Ti7Si4N13 in R-3m by r²SCAN, for the best-conducting or the mean polarisation → energy of the lowest plasmon for the best-conducting or the mean polarisation 1.78 eV
B1 LaTe, wavelength: 633, thickness: 10 by PBEsol, for the best-conducting or the mean polarisation (remark: above a zero of ε1 at 1.68 eV that is too damped to count) → energy of the lowest plasmon for the best-conducting or the mean polarisation 10.01 eV
Sc₈N₇ in Fm3̄m, no. 225 by r²SCAN, for the best-conducting or the mean polarisation (remark: above a zero of ε1 at 0.99 eV that is too damped to count) → energy of the lowest plasmon for the best-conducting or the mean polarisation 13.06 eV
CaNd5P2S4 in C2/m by r²SCAN, for the best-conducting or the mean polarisation → energy of the lowest plasmon for the best-conducting or the mean polarisation 1.87 eV
AlTiN₂ in P4/nmm, no. 129 by r²SCAN+rVV10, for the best-conducting or the mean polarisation → energy of the lowest plasmon for the best-conducting or the mean polarisation 2.26 eV
Ca₃Ni₂Ga₃ in Cmcm, no. 63 by r²SCAN, for the best-conducting or the mean polarisation (remark: above a zero of ε1 at 4.85 eV that is too damped to count) → energy of the lowest plasmon for the best-conducting or the mean polarisation 12.56 eV
Ca₃InO₂ in P6₃/mmc, no. 194 by r²SCAN, for the best-conducting or the mean polarisation (remark: above a zero of ε1 at 1.05 eV that is too damped to count) → energy of the lowest plasmon for the best-conducting or the mean polarisation 12.30 eV
NaSc3O3N in Pm-3m by r²SCAN, for the best-conducting or the mean polarisation → energy of the lowest plasmon for the best-conducting or the mean polarisation 2.20 eV
Li7MgCu4Ge4 in P-43m, wavelength: 633, thickness: 10 by PBEsol, for the best-conducting or the mean polarisation → energy of the lowest plasmon for the best-conducting or the mean polarisation 1.93 eV
MgSc₄Te₄Se in R3m, no. 160 by r²SCAN+rVV10, for the best-conducting or the mean polarisation (remark: above a zero of ε1 at 1.77 eV that is too damped to count) → energy of the lowest plasmon for the best-conducting or the mean polarisation 16.88 eV
4Ha-TaSe₂ by r²SCAN, for the best-conducting or the mean polarisation → energy of the lowest plasmon for the best-conducting or the mean polarisation 1.04 eV
Pd₂Cu₅Be₅ in P3̄m1, no. 164 by r²SCAN, for the best-conducting or the mean polarisation (remark: above a zero of ε1 at 4.08 eV that is too damped to count) → energy of the lowest plasmon for the best-conducting or the mean polarisation 16.05 eV
PaMn₂ in P6₃/mmc, no. 194 by r²SCAN, for the best-conducting or the mean polarisation (remark: above a zero of ε1 at 1.04 eV that is too damped to count) → energy of the lowest plasmon for the best-conducting or the mean polarisation 15.85 eV
Ba₂TaO₄ in P4/mmm, no. 123 by r²SCAN, for the best-conducting or the mean polarisation → energy of the lowest plasmon for the best-conducting or the mean polarisation 1.98 eV
ZnSc₃N₂ in P6₃/mmc, no. 194 by r²SCAN, for the best-conducting or the mean polarisation → energy of the lowest plasmon for the best-conducting or the mean polarisation 2.13 eV
Cu₃Se₄ in Amm2, no. 38 by r²SCAN+rVV10, for the best-conducting or the mean polarisation (remark: above a zero of ε1 at 1.56 eV that is too damped to count) → energy of the lowest plasmon for the best-conducting or the mean polarisation 18.59 eV
Y₁₆Cu₂P₈S₇ in P3̄m1, no. 164 by r²SCAN, for the best-conducting or the mean polarisation → energy of the lowest plasmon for the best-conducting or the mean polarisation 1.90 eV
MoO₂ in Pnma, no. 62 by r²SCAN, for the best-conducting or the mean polarisation (remark: above a zero of ε1 at 1.74 eV that is too damped to count) → energy of the lowest plasmon for the best-conducting or the mean polarisation 14.03 eV
Sc₇O₂N₅ in R3̄m, no. 166 by r²SCAN, for the best-conducting or the mean polarisation → energy of the lowest plasmon for the best-conducting or the mean polarisation 1.98 eV
Ta₂Zn₃Al₁₄Ge in P4/nmm, no. 129 by r²SCAN, for the best-conducting or the mean polarisation → energy of the lowest plasmon for the best-conducting or the mean polarisation 16.79 eV
Cu₃GaS₄ in I4̄2m, no. 121 by r²SCAN, for the best-conducting or the mean polarisation → energy of the lowest plasmon for the best-conducting or the mean polarisation 1.95 eV
Ba₂BiO in Fd3̄m, no. 227 by r²SCAN+rVV10, for the best-conducting or the mean polarisation (remark: above a zero of ε1 at 0.23 eV that is too damped to count) → energy of the lowest plasmon for the best-conducting or the mean polarisation 9.10 eV
Mg₆Ti₃C₂O₇ in P3̄m1, no. 164 by r²SCAN, for the best-conducting or the mean polarisation (remark: above a zero of ε1 at 1.66 eV that is too damped to count) → energy of the lowest plasmon for the best-conducting or the mean polarisation 18.51 eV
SrSc₄O₆ in Cmcm, no. 63 by r²SCAN, for the best-conducting or the mean polarisation → energy of the lowest plasmon for the best-conducting or the mean polarisation 2.28 eV